bare Ir(111) surface, ordered monolayer of the carboxylic acid C11H5F17O2 (R-COOH → RCOO* + ½ H2, R = 1H,1H,2H,2H-perfluorodecyl), 2.24 molecules/nm², 1 per cell by r²SCAN+rVV10 on rev-vdW-DF2 geometries (remark: not checked against measurements) -> work function of the uncoated surface 5.64 eV
bare WC(0001), ending in W, ordered monolayer of the amine C4H11N (R-NH2 → RNH2*, R = butyl), 4.55 molecules/nm², 1 per cell by optB88-vdW on rev-vdW-DF2 geometries (remark: not checked against measurements; noisy by about 0.05 eV) -> work function of the uncoated surface 5.07 eV
bare Au(111) surface, ordered monolayer of the amine C8H19N (R-NH2 → RNH2*, R = octyl), 5.49 molecules/nm², 2 per cell by optB88-vdW on rev-vdW-DF2 geometries (remark: not checked against measurements; noisy by about 0.05 eV; without the herringbone reconstruction) -> work function of the uncoated surface 5.49 eV
bare Ti(0001) surface, ordered monolayer of the amine C8H19N (R-NH2 → RNH2*, R = octyl), 3.85 molecules/nm², 2 per cell by rev-vdW-DF2 (remark: not checked against measurements; r2SCAN+rVV10's magnetism here may be an artefact) -> work function of the uncoated surface 4.58 eV
bare (110) surface of NiAl, ordered monolayer of the phosphonic acid C18H39O3P (R-PO(OH)2 → RPO3H* + ½ H2, R = octadecyl), 4.33 molecules/nm², 1 per cell by optB88-vdW on rev-vdW-DF2 geometries (remark: not checked against measurements; noisy by about 0.05 eV) -> work function of the uncoated surface 4.91 eV
bare Rh(111), ordered monolayer of the alkyne C14H26 (R-C≡CH → RCC* + ½ H2, R = dodecyl), 4.6 molecules per nm², 2 per cell by optB88-vdW on rev-vdW-DF2 geometries (remark: not checked against measurements; noisy by about 0.05 eV) -> work function of the uncoated surface 5.47 eV
bare RuO2(110), ordered monolayer of the alcohol C12H26O (R-OH → RO* + H*, R = dodecyl, H* on a surface anion), 3.4 molecules per nm², 2 per cell by BEEF-vdW on rev-vdW-DF2 geometries (remark: not checked against measurements; r2SCAN+rVV10's magnetism here may be an artefact) -> work function of the uncoated surface 5.79 eV
bare Ru(0001) surface, ordered monolayer of the carboxylic acid C12H22O2 (R-COOH → RCOO* + ½ H2, R = undec-10-enyl), 5.29 molecules/nm², 1 per cell by optB88-vdW on rev-vdW-DF2 geometries (remark: not checked against measurements; noisy by about 0.05 eV) -> work function of the uncoated surface 5.31 eV
bare Mo(110) surface, ordered monolayer of the carboxylic acid C7H5F9O2 (R-COOH → RCOO* + ½ H2, R = 1H,1H,2H,2H-perfluorohexyl), 2.38 molecules/nm², 1 per cell by optB88-vdW on rev-vdW-DF2 geometries (remark: not checked against measurements; noisy by about 0.05 eV) -> work function of the uncoated surface 4.85 eV
bare Al(111) surface, ordered monolayer of the sulfonic acid C18H38O3S (R-SO3H → RSO3* + ½ H2, R = octadecyl), 3.63 molecules/nm², 1 per cell by r²SCAN+rVV10 on rev-vdW-DF2 geometries (remark: not checked against measurements) -> work function of the uncoated surface 4.17 eV
bare Ag(111) surface, ordered monolayer of the phosphonic acid C12H24F3O3P (R-PO(OH)2 → RPO3H* + ½ H2, R = 12,12,12-trifluorododecyl), 4.63 molecules/nm², 1 per cell by optB88-vdW on rev-vdW-DF2 geometries (remark: not checked against measurements; noisy by about 0.05 eV) -> work function of the uncoated surface 4.80 eV
bare W(110) surface, ordered monolayer of C6H6O (R-OH → RO* + ½ H2, R = phenyl), 3.54 molecules/nm², 1 per cell by optB88-vdW on rev-vdW-DF2 geometries (remark: not checked against measurements; noisy by about 0.05 eV) -> work function of the uncoated surface 5.05 eV
bare Ta(110) surface, ordered monolayer of the alcohol C12H26O (R-OH → RO* + ½ H2, R = dodecyl), 4.35 molecules/nm², 1 per cell by optB88-vdW on rev-vdW-DF2 geometries (remark: not checked against measurements; noisy by about 0.05 eV) -> work function of the uncoated surface 4.99 eV
bare Nb(110), ordered monolayer of the carboxylic acid C7H6O2 (R-COOH → RCOO* + ½ H2, R = phenyl), 4.34 molecules per nm², 2 per cell by r²SCAN+rVV10 on rev-vdW-DF2 geometries (remark: not checked against measurements) -> work function of the uncoated surface 4.67 eV
bare Pt(111) surface, ordered monolayer of the alkyne C6H10 (R-C≡CH → RCC* + ½ H2, R = butyl), 4.28 molecules/nm², 2 per cell by optB88-vdW on rev-vdW-DF2 geometries (remark: not checked against measurements; noisy by about 0.05 eV) -> work function of the uncoated surface 5.99 eV
clean Ta-terminated θ-TaN(0001), ordered monolayer of the amine C12H27N (R-NH2 → RNH2*, R = dodecyl), 4.48 molecules/nm², 1 per cell by optB88-vdW on rev-vdW-DF2 geometries (remark: not checked against measurements; noisy by about 0.05 eV) -> work function of the uncoated surface 5.26 eV